Simulation summary

r2SCAN+rVV10+SOC run on tetragonal GaNi3 (I4/mmm) (remark: doubtful: the average over energy may be far from the value at the Fermi level itself, and can even change the other way) finished: density of states within about 0.2 eV of the Fermi level = 1.305 states/eV per atom
BEEF-vdW run on Cu3AsS4 (P-43m), +2% biaxial strain in the (111) plane finished: density of states within about 0.2 eV of the Fermi level = 0.469 states/eV per atom, energy relative to the unstrained cell = 5.316 meV/atom, mean in-plane stress, positive in tension = 2.208 GPa
DFT (PBEsol) run on tetragonal Sn2TiMnPr (I-4m2) (remark: doubtful) finished: net moment = 0.81 μB/atom
DFT (PBEsol) run on hexagonal AuYO2 (P63/mmc), under biaxial strain of -0.5% in the (0001) plane finished: lattice constant a = 3.516 Å, lattice constant c = 12.00 Å, density = 8.217 g/cm³, mean distance to the nearest neighbour = 2.070 Å, shortest distance from Au to its first shell of neighbours = 2.007 Å, longest distance from Au to its first shell of neighbours = 2.007 Å
DFT (PBEsol) run on rhombohedral Al4Au2Pd (R-3m) finished: volume = 17.7 Å³/atom
DFT (LDA) run on HfCoPdIn (P42/mmc) finished: magnetocrystalline anisotropy (positive for an easy axis) = 0.030 meV/atom, magnetocrystalline anisotropy per volume (positive for an easy axis) = 0.306 MJ/m³, orbital moment of the most magnetic element = 0.057 μB
DFT (PBEsol) run on ScGe3O6H3 (R3m), at 1.5 GPa finished: hole mass (harmonic mean over directions) = 3.172 m_e
PET-OMat-S (machine-learned potential) run on Y2NiPdGe (Imm2) finished: lowest optical phonon at the zone centre (negative if imaginary) = 82.64 cm⁻¹